Computed values

ZnBi2F8 (space group C2/m)
functional: PBEsol
hole effective mass (harmonic mean over directions): 1.525 mₑ
arithmetic mean of the Voigt and Reuss shear moduli: 25.70 GPa
Hill-averaged Young's modulus: 68.52 GPa
Voigt-Reuss-Hill Poisson ratio ν_VRH: 0.333
longitudinal sound speed in the polycrystalline material: 3.925 km s⁻¹

InAl3P2Sb2 (space group C2)
functional: r²SCAN
hole effective mass (harmonic mean over directions): 0.266 mₑ
arithmetic mean of the Voigt and Reuss shear moduli: 37.49 GPa
Hill-averaged Young's modulus: 94.78 GPa
Voigt-Reuss-Hill Poisson ratio ν_VRH: 0.264
empirical-model Hv: 5.661 GPa
longitudinal sound speed in the polycrystalline material: 5.383 km s⁻¹

HgZn3Te4 (space group Cm)
functional: BEEF-vdW
hole effective mass (harmonic mean over directions): 0.130 mₑ

KNaTl2O2 (space group Cm)
functional: SOGGA
hole effective mass (harmonic mean over directions): 1.564 mₑ

InSbTe2S (space group Cm)
functional: r2SCAN+D3(BJ)-ATM
remark: doubtful: the gap is so narrow that the bands may be inverted
hole effective mass (harmonic mean over directions): 0.552 mₑ

AgP2BiSe6 (space group R-3), two-dimensional structure, 1-layer
functional: LDA
remark: doubtful
hole effective mass (harmonic mean over directions): 0.919 mₑ

BaSeP2O8 (space group C2/m)
functional: BLYP+D3
remark: doubtful
hole effective mass (harmonic mean over directions): 2.815 mₑ

YTaO4 (space group Pmn2_1)
functional: PBEsol
hole effective mass (harmonic mean over directions): 3.340 mₑ

SrI2 (space group R-3m), two-dimensional structure, 1-layer
functional: r2SCAN+D3(BJ)
hole effective mass (harmonic mean over directions): 0.755 mₑ

Sn3ZnO4 (space group Pm)
functional: r2SCAN+rVV10
hole effective mass (harmonic mean over directions): 0.527 mₑ
arithmetic mean of the Voigt and Reuss shear moduli: 16.81 GPa
Hill-averaged Young's modulus: 42.94 GPa
Voigt-Reuss-Hill Poisson ratio ν_VRH: 0.277

InGeS3 (space group C2/m)
functional: MS-PBEl
hole effective mass (harmonic mean over directions): 0.873 mₑ

Fr2PdBr6 (space group Fm-3m)
functional: r²SCAN
remark: doubtful
hole effective mass (harmonic mean over directions): 1.622 mₑ

BaCa3Mg4P4H4 (space group I4mm)
functional: AM05
hole effective mass (harmonic mean over directions): 1.034 mₑ

La2YSb3O8I2 (space group I4mm)
functional: r²SCAN
hole effective mass (harmonic mean over directions): 1.107 mₑ
mixing enthalpy with respect to P4/mmm LaY2O4I and P4/mmm LaSb2O4I: -32.23 meV per atom

K2NaBi (space group P6_3/mmc)
functional: r²SCAN
hole effective mass (harmonic mean over directions): 0.616 mₑ

P2Se3 (space group P2_1/c)
functional: r2SCAN+D3(BJ)
hole effective mass (harmonic mean over directions): 1.114 mₑ

Ba3Hf2MnO9 (space group P-3m1)
functional: PBEsol
hole effective mass (harmonic mean over directions): 2.483 mₑ
largest on-site spin moment: 2.668 μ_B
magnetocrystalline anisotropy per atom (positive favours an easy axis over an easy plane): 0.001 meV per atom
magnetocrystalline anisotropy energy density (positive for an easy axis): 0.010 MJ/m³
orbital magnetic moment μ_L of the most magnetic species: -0.029 μ_B

Mg2SeTe (space group R-3m)
functional: LDA
hole effective mass (harmonic mean over directions): 0.290 mₑ
arithmetic mean of the Voigt and Reuss shear moduli: 41.38 GPa
Hill-averaged Young's modulus: 101.1 GPa
stiffness matrix element C11: 114.3 GPa
stiffness matrix element C12: 32.35 GPa

Fr3K2AgSb2 (space group R-3m)
functional: r²SCAN
hole effective mass (harmonic mean over directions): 1.308 mₑ
arithmetic mean of the Voigt and Reuss shear moduli: 8.34 GPa
Hill-averaged Young's modulus: 21.21 GPa
stiffness matrix element C11: 29.21 GPa
stiffness matrix element C12: 10.58 GPa
stiffness matrix element C13: 5.62 GPa

Rb4GaI5 (space group I4)
functional: PBEsol
hole effective mass (harmonic mean over directions): 1.706 mₑ
arithmetic mean of the Voigt and Reuss shear moduli: 5.37 GPa
Hill-averaged Young's modulus: 13.96 GPa
stiffness matrix element C11: 26.35 GPa
stiffness matrix element C12: 6.73 GPa

Rb5CuBiSb (space group R3m)
functional: r²SCAN
remark: doubtful
hole effective mass (harmonic mean over directions): 1.260 mₑ

ScBi2S4Cl (space group C2/m)
functional: PBEsol
remark: doubtful: it relaxed to a cell whose proportions differ from the given one's by over 8%
hole effective mass (harmonic mean over directions): 0.627 mₑ
arithmetic mean of the Voigt and Reuss shear moduli: 31.68 GPa
Hill-averaged Young's modulus: 79.17 GPa
Voigt-Reuss-Hill Poisson ratio ν_VRH: 0.250
longitudinal sound speed in the polycrystalline material: 4.028 km s⁻¹

Ag3AuS2 (space group Ibam)
functional: MS1
remark: doubtful
hole effective mass (harmonic mean over directions): 0.643 mₑ

ReSeTe (space group P-1)
functional: rev-vdW-DF2
hole effective mass (harmonic mean over directions): 0.573 mₑ

B2TeSeS2 (space group P-1)
functional: r²SCAN
hole effective mass (harmonic mean over directions): 0.773 mₑ

In3VO4 (space group Imm2)
functional: vdW-DF-C09
hole effective mass (harmonic mean over directions): 0.404 mₑ

Li2AlGaTeSe3 (space group P1)
functional: PBEsol
hole effective mass (harmonic mean over directions): 0.458 mₑ
mixing enthalpy with respect to Pc Li2AlGaTe4 and Pc Li2AlGaSe4: 6.580 meV per atom

Na3Ba2CaSb2Bi (space group Amm2)
functional: TASK
hole effective mass (harmonic mean over directions): 0.459 mₑ

BSi2P (space group I-42d)
functional: r²SCAN
hole effective mass (harmonic mean over directions): 0.285 mₑ
arithmetic mean of the Voigt and Reuss shear moduli: 106.7 GPa
Hill-averaged Young's modulus: 249.7 GPa
stiffness matrix element C11: 236.6 GPa
stiffness matrix element C12: 71.76 GPa
stiffness matrix element C13: 71.12 GPa

Ca2MoO5 (space group C2)
functional: LDA
remark: doubtful
hole effective mass (harmonic mean over directions): 2.309 mₑ

As2Se3 (space group P-3m1), two-dimensional structure, 1-layer
functional: GLLB-SC
hole effective mass (harmonic mean over directions): 0.517 mₑ

K2Na2OBr2 (space group I4/mmm)
functional: rSCAN
remark: doubtful
hole effective mass (harmonic mean over directions): 1.602 mₑ